We ran r2SCAN+U on MgMn8Si10O30 (P1) (remark: the magnetic order is undecided) and found that its net spin moment is 0.20 Bohr magnetons per atom. We ran r2SCAN meta-GGA on tetragonal Sc2RuPd (P4/mmm) and found that its net spin moment is 0.00 Bohr magnetons per atom. We ran rev-vdW-DF2 on ScIn2S4 (R-3m) and found that its net spin moment is 0.00 Bohr magnetons per atom. We ran r2SCAN+rVV10 on Zn4SeS3 (I-42m) and found that its net spin moment is 0.00 Bohr magnetons per atom. When Fe6Ge5 (C2/m) is calculated with r2SCAN+rVV10, the net spin moment is 1.13 Bohr magnetons per atom. We ran r2SCAN meta-GGA on orthorhombic Nb5Ge (Cmmm) and found that its net spin moment is 0.00 Bohr magnetons per atom. When triclinic lithium ditungstate (P-1) is calculated with HSE06 hybrid DFT, the net spin moment is 0.00 Bohr magnetons per atom. We ran r2SCAN+rVV10 on 6H hexagonal perovskite rubidium magnesium chloride and found that its net spin moment is 0.00 Bohr magnetons per atom. When monoclinic Ba2(CN2)I2 (C2/m) is calculated with HSE06 hybrid DFT, the net spin moment is 0.00 Bohr magnetons per atom. When Rb2VO3 (Cmce) is calculated with r2SCAN+rVV10, the net spin moment is 0.00 Bohr magnetons per atom. We ran r2SCAN+rVV10 on tetragonal tin diselenide (I4/mcm) and found that its net spin moment is 0.00 Bohr magnetons per atom. We ran GGA-PBEsol on cubic LiMgCuAl (F-43m) and found that its net spin moment is 0.00 Bohr magnetons per atom. When tetragonal LuCoIn4Sn (P4/mmm) is calculated with r2SCAN+rVV10, the net spin moment is 0.00 Bohr magnetons per atom. We ran r2SCAN meta-GGA on trigonal K16Na16PbO3(TeO3)15 (P3) and found that its net spin moment is 0.00 Bohr magnetons per atom. When Tl24CdZn7Cl40 (I-4m2) is calculated with HSEsol, the net spin moment is 0.00 Bohr magnetons per atom. When cubic Nb6RuPd (Pm-3) is calculated with r2SCAN meta-GGA, the net spin moment is 0.00 Bohr magnetons per atom. When Zn15SnTa8N24 (P1) is calculated with HSE06 hybrid DFT, the net spin moment is 0.00 Bohr magnetons per atom. When BaSrNi (C2/m) is calculated with r2SCAN meta-GGA (remark: the magnetic order is undecided), the net spin moment is 0.00 Bohr magnetons per atom. When K2Si4O9 (P-1) is calculated with HSE06 hybrid DFT, the net spin moment is 0.00 Bohr magnetons per atom. We ran GGA-PBEsol on orthorhombic Ba3Sn5 (Cmcm) and found that its net spin moment is 0.00 Bohr magnetons per atom. We ran r2SCAN meta-GGA on tetragonal AgMg2GaS4 (I-42m) and found that its net spin moment is 0.00 Bohr magnetons per atom. We ran r2SCAN meta-GGA on YZnAsO (P4/nmm) and found that its net spin moment is 0.00 Bohr magnetons per atom. We ran r2SCAN+rVV10 on triclinic MnAlCl6 (P1) and found that its net spin moment is 0.00 Bohr magnetons per atom. When orthorhombic Ba2PtCu (Amm2) is calculated with r2SCAN+rVV10, the net spin moment is 0.00 Bohr magnetons per atom. When tetragonal AcBiSe (I4/mmm) is calculated with r2SCAN+rVV10, the net spin moment is 0.00 Bohr magnetons per atom. We ran r2SCAN+rVV10 on niobium trisulfide-HP (P21/m) and found that its net spin moment is 0.00 Bohr magnetons per atom. We ran r2SCAN meta-GGA on orthorhombic BaTm2S4 (Pnma) (remark: 4f moments left out) and found that its net spin moment is 0.00 Bohr magnetons per atom. We ran r2SCAN meta-GGA on rhombohedral Pr2GeS (R-3m) (remark: 4f moments left out) and found that its net spin moment is 0.00 Bohr magnetons per atom. We ran r2SCANh on tetragonal Ca16TiGe15N32 (I-4) and found that its net spin moment is 0.00 Bohr magnetons per atom. We ran r2SCAN meta-GGA on tetragonal double perovskite barium holmium tantalate (remark: 4f moments left out) and found that its net spin moment is 0.00 Bohr magnetons per atom. We ran r2SCAN meta-GGA on tetragonal Co5Si2B (I4/mcm) and found that its net spin moment is 0.65 Bohr magnetons per atom. We ran r2SCAN+rVV10 on Y9In3N2 (P-3m1) (remark: the magnetic order is undecided) and found that its net spin moment is 0.13 Bohr magnetons per atom.